DFT results

LaMg$_{14}$Al in Amm2 was studied in DFT (r2SCAN), where its electric field gradient V$_{zz}$ at La equals -8.35 ×10²¹ V/m², its lanthanum electric field gradient (EFG) asymmetry parameter equals 0.98, its La NQCC (absolute value) equals 41.6 MHz, its La NQR frequency ν$_{NQR}$ (highest line) equals 7.98 MHz, its electric field gradient V$_{zz}$ at Al equals -2.79 ×10²¹ V/m² and its aluminum electric field gradient (EFG) asymmetry parameter equals 0.05.